DFT results

1. Cs3Al2GaBi3H3 (R3): HSE06 CsGaBiH–CsAlBiH mixing energy (P3m1 endmembers as reference) 1.344 meV per atom